Calculated properties

Ti2Nb3C (C2/m) by r2SCAN → volume 15.7 Å³/atom
O$_{6}$SnTc$_{2}$ (P4$_{2}$/mnm) by HSE06 → formation energy -1.60 eV/atom
(11$\bar{2}$)-oriented Mg$_{2}$N$_{5}$OSc$_{3}$Zr surface (Pm) by r2SCAN → surface energy 1.27 J/m2
C$_{2}$Cr$_{2}$V (Cmcm), spin polarisation off by r2SCAN → formation energy -0.12 eV/atom